DFT results

We ran r²SCAN on D019 YAl3 [P6_3/mmc] (-3.6% biaxial strain in the (0001) plane) (remark: without LO-TO splitting) and found that its highest zone-center phonon frequency is 328 cm⁻¹. When Pd6AlBBi [P-6] is calculated with LDA (remark: doubtful: it includes the strain energy of another functional's geometry), the formation energy is -0.39 eV per atom. When cubic BaTiO3 [Pm-3m] (+0.75% biaxial strain in the (001) plane) is calculated with optB88-vdW, the mean electron effective mass is 0.60 electron masses. When unstrained BaTiO3 (phase not stated) is measured, the electron mass is 10 m_e (smallest effective mass, slightly oxygen-deficient). When ScNi2Si2 [I4/mmm] (on the lattice of LaNi2Si2) is calculated with PBE, the density of states within about 0.2 eV of the Fermi level is 0.655 states/eV per atom. We ran r²SCAN on NaCoO2 [Pmmn] (remark: doubtful: it includes the strain energy of another functional's geometry) and found that its formation energy is -1.44 eV per atom. When cubic CsPbBr3 (+1.8% shear strain between [110] and [001]) is calculated with PBE+D3, the lowest optical phonon at the zone centre (negative if imaginary) is 32.09 cm⁻¹. When SnSiC2 [P6_3mc] (-1.6% biaxial strain in the (0001) plane) is calculated with GW (G0W0 from PBE), the calculated band gap is 1.56 eV. When SnGeO4 [Pnc2] (-1.5% biaxial strain in the (001) plane) is calculated with rev-vdW-DF2, the calculated smallest direct gap is 1.555 eV. When tetragonal SrHfO3 is calculated with LDA, the calculated band gap is 4.10 eV. In the lab, SrHfO3 (cubic perovskite, Pm-3m) shows a band gap of 6.1 eV. When Ti5V3Si8 [Cmmm] (+3% uniaxial strain along [001]) is calculated with r²SCAN, the volume is 13.9 Å³ per atom. We ran PET-OMAD-S (machine-learned potential) on cubic CsSnI3 and found that its shear modulus (Hill average) is 6.93 GPa, its Young's modulus (Hill average) is 17.80 GPa, its elastic constant C11 is 40.52 GPa, its elastic constant C12 is 0.38 GPa and its elastic constant C44 is 2.74 GPa. When PtTe2 [P-3m1] is calculated with LDA, the density of states within about 0.2 eV of the Fermi level is 0.412 states/eV per atom and the mean Fermi velocity is 5.879 10⁵ m/s.